crystal  system  functional  remark  result
(0001) surface of α-quartz SiO2 with 9.7 geminal silanols per nm², after 6.3 OH/nm² have been substituted by F  one impact of a neutral 25 eV Ar atom, incident along the normal, aimed at a point 0.1 Å from the highest Si atom, on a line that passes 1.10 Å from F 0.1 Å above the top and 1.50 Å from O 0.4 Å below the top, slab at 0 K, depths below the host's highest atom, negative above it  r²SCAN molecular dynamics  one trajectory, not a mean  instantaneous depth of the bombarding particle 1.2 fs into the trajectory -3.20 Å; instantaneous depth of the bombarding particle 7.1 fs into the trajectory -2.55 Å; instantaneous depth of the bombarding particle 13 fs into the trajectory -1.91 Å; instantaneous depth of the bombarding particle 20.4 fs into the trajectory -1.19 Å; instantaneous depth of the bombarding particle 30.4 fs into the trajectory -0.54 Å; instantaneous depth of the bombarding particle 54.1 fs into the trajectory -0.38 Å
TiN(111), with a full layer of O in the places of the next N  one impact of a neutral 25 eV Ar atom, normal-incidence trajectory, lateral offset 0.46 Å from O (0.9 Å above top) and 1.34 Å from Ti (at top), T = 0 K, depths from the top host atom (positive into the slab)  r²SCAN molecular dynamics  one trajectory, not a mean  instantaneous depth of the bombarding particle 1.2 fs into the trajectory -4.20 Å; instantaneous depth of the bombarding particle 7.1 fs into the trajectory -3.55 Å; instantaneous depth of the bombarding particle 13 fs into the trajectory -2.91 Å; instantaneous depth of the bombarding particle 20.4 fs into the trajectory -2.20 Å; instantaneous depth of the bombarding particle 23.1 fs into the trajectory -2.00 Å; instantaneous depth of the bombarding particle 32.2 fs into the trajectory -1.56 Å
Si0.5Ge0.5(100)-(2×1), with one Cl on each dimer atom  one impact of a neutral 35 eV Ar atom, incident along the normal, aimed at a point 0.1 Å from the highest Si atom, on a line that passes 0.64 Å from Cl 1.9 Å above the top and 0.10 Å from Si at the top, slab at 0 K, at the moment of the greatest force on the projectile  r²SCAN molecular dynamics  the slab is thin for this impact; one trajectory, not a mean  projectile depth below the topmost host atom (negative if above) -3.00 Å
bare monoclinic HfO2(-111)  one impact of a neutral 50 eV Kr atom, incident along the normal, on a line that passes 0.80 Å from O 1.2 Å below the top and 1.59 Å from Hf 1.2 Å below the top, slab at 0 K, depths below the host's highest atom, negative above it  r²SCAN molecular dynamics  one trajectory, not a mean  instantaneous depth of the bombarding particle 35.7 fs into the trajectory 0.40 Å; instantaneous depth of the bombarding particle 42.8 fs into the trajectory 0.81 Å; instantaneous depth of the bombarding particle 141.3 fs into the trajectory 2.61 Å; instantaneous depth of the bombarding particle 263.6 fs into the trajectory 1.36 Å; instantaneous depth of the bombarding particle 372.1 fs into the trajectory -0.39 Å; instantaneous depth of the bombarding particle 492.1 fs into the trajectory -2.93 Å
p(2×2) asymmetric-dimer model of clean Si(100)  one impact of a neutral 25 eV F atom, normal impact, in-plane distance from the aim point 1.79 Å for outermost-layer Si and 0.84 Å for Si at depth 1.4 Å, sample at 0 K, depths referenced to the topmost host atom, negative outward  r²SCAN molecular dynamics  one trajectory, not a mean  instantaneous depth of the bombarding particle 22.6 fs into the trajectory 0.77 Å; instantaneous depth of the bombarding particle 24 fs into the trajectory 0.93 Å; instantaneous depth of the bombarding particle 62.9 fs into the trajectory 3.23 Å; instantaneous depth of the bombarding particle 183.7 fs into the trajectory 5.39 Å; instantaneous depth of the bombarding particle 401.8 fs into the trajectory 4.34 Å; instantaneous depth of the bombarding particle 560.2 fs into the trajectory 3.61 Å
AlN(0001) with NH2 on three in four of the top Al atoms and NH3 on the rest  one impact of a neutral 50 eV Ar atom, normally incident, straight-line path 0.88 Å from one H at a height of 0.5 Å above the top and 0.77 Å from a second H at a height of 0.3 Å above the top, Ts = 0 K, depth positive into the host from its highest atom, negative above  r²SCAN molecular dynamics  one trajectory, not a mean  instantaneous depth of the bombarding particle 0.8 fs into the trajectory -3.35 Å; instantaneous depth of the bombarding particle 5 fs into the trajectory -2.70 Å; instantaneous depth of the bombarding particle 9.2 fs into the trajectory -2.05 Å; instantaneous depth of the bombarding particle 13.5 fs into the trajectory -1.44 Å; instantaneous depth of the bombarding particle 14.4 fs into the trajectory -1.33 Å; instantaneous depth of the bombarding particle 19.3 fs into the trajectory -0.82 Å
Si3N4 (amorphous, with F and NH, rearranged)  one impact of a neutral 25 eV He atom, normal-incidence trajectory, lateral offset 1.77 Å from H (0.7 Å above top) and 1.30 Å from N (at top), T = 0 K, depths from the top host atom (positive into the slab)  r²SCAN molecular dynamics  one trajectory, not a mean; a learned potential made the glass  instantaneous depth of the bombarding particle 11.9 fs into the trajectory 0.72 Å; instantaneous depth of the bombarding particle 13.1 fs into the trajectory 0.90 Å; instantaneous depth of the bombarding particle 27.5 fs into the trajectory 2.05 Å; instantaneous depth of the bombarding particle 42.1 fs into the trajectory 0.83 Å; instantaneous depth of the bombarding particle 55 fs into the trajectory -0.43 Å; instantaneous depth of the bombarding particle 70.4 fs into the trajectory -2.41 Å